Simulation summary

| Compound | Symmetry | Method | Highest Γ-point phonon frequency of the simulation cell [cm-1] | ΔH_mix relative to CsRb₂LaI₆ (R3) and CsK₂LaI₆ (R3) [meV atom⁻¹] |
|---|---|---|---|---|
| CsKRbLaI₆ | R3 | HSE06 | 130.2 | -1.390 |